First-principles data

At the r²SCAN level, aluminum arsenide (AlAs) in F-43m, no. 216 (uniaxial strain εzz, z ⊥ (100), εxx = εyy = εxy = 0) shows an Al-As bond length (most elongated bond of this type) under a tensile strain of 0% of 2.457 Å, an Al-As bond length (most elongated bond of this type) under a tensile strain of 1.2% of 2.467 Å, an Al-As bond length (most elongated bond of this type) under a tensile strain of 3% of 2.482 Å, an Al-As bond length (most elongated bond of this type) under a tensile strain of 6% of 2.508 Å, an Al-As bond length (most elongated bond of this type) under a tensile strain of 9% of 2.533 Å and an Al-As bond length (most elongated bond of this type) under a tensile strain of 12% of 2.560 Å.